DFT results

## monoclinic Na2Cu2MgSe4 (space group #12)
r2SCAN meta-GGA results
nearest neighbours (Cu–Se): 2.42 Å
nearest neighbours (Mg–Se): 2.67 Å
nearest neighbours (Na–Se): 3.07 Å

## tetragonal LaNiAgGe2 (space group #119)
r2SCAN meta-GGA results
field gradient Vzz (La): 1.66 ×10²¹ V/m²
field gradient's asymmetry (La): 0.00
quadrupole coupling size (La): 8.25 MHz
highest NQR line (La): 1.77 MHz
field gradient Vzz (Ni): 0.52 ×10²¹ V/m²
field gradient's asymmetry (Ni): 0.00

## Sr2Ga7Si (space group P-4m2)
r2SCAN meta-GGA results
reflectance (450 nm): 61 %
reflectance (550 nm): 58 %
reflectance (633 nm): 59 %
reflectance (650 nm): 59 %

## monoclinic Na3YSc2S6 (space group #12)
r2SCAN meta-GGA results
distance to the next valence band: 0.00 eV

## monoclinic Sn(NH2)2F2 (space group #12)
r2SCAN+rVV10 results
hole mass (along b): 0.40 m_e
hole mass (at 36° from the normal to the bc plane): 11 m_e

## tetragonal TmMn12 (space group #119)
r2SCAN meta-GGA results
volume: 15.7 Å³ per atom

## trigonal Tl2RhF6 (space group #164)
HSE06 hybrid DFT results
theoretical least direct gap: 1.84 eV

## LiSr2AgO4 (space group P4/mmm)
r2SCAN shifted to the HSE06 gap results
theoretical onset above band gap: 0.89 eV
onset of direct absorption at 10 per μm: 3.41 eV
direct absorption at 589 nm: 0.00 per μm
efficiency of an ideal solar cell 0.5 μm thick by direct absorption: 3.9 %

## InAlS3 (space group P21/m)
r2SCAN+rVV10 results
quadrupole coupling size (Al): 1.24 MHz
highest NQR line (Al): 0.372 MHz

## Y2RhAgAl4 (space group Amm2)
r2SCAN meta-GGA results
interband ε2 (3 eV): 12
interband ε2 (5 eV): 9.1

## rhombohedral HfCu4Be (space group #160)
r2SCAN meta-GGA results
quadrupole coupling size (Be): 0.299 MHz
highest NQR line (Be): 0.150 MHz

## orthorhombic Cs2Zn3SiP4 (space group #21)
r2SCAN meta-GGA results
mean electron effective mass: 0.29 electron masses

## monoclinic KCeRhS3 (space group #11)
HSE06 hybrid DFT results
sizes of the largest moments within atomic spheres (Ce): 0.73 μB
sizes of the largest moments within atomic spheres (Rh): 0.54 μB
sizes of the largest moments within atomic spheres (S): 0.11 μB

## orthorhombic CaLaPt (space group #38)
r2SCAN meta-GGA results
theoretical band gap with spin-orbit coupling: 0.00 eV

## monoclinic KCeVS4 (space group #11)
r2SCAN+rVV10 results
nearest neighbours (V–S): 2.19 Å
nearest neighbours (Ce–S): 2.84 Å
nearest neighbours (K–S): 3.19 Å

## monoclinic CsK3Cu2P2 (space group #6)
r2SCAN+rVV10 results
volume: 27.2 Å³ per atom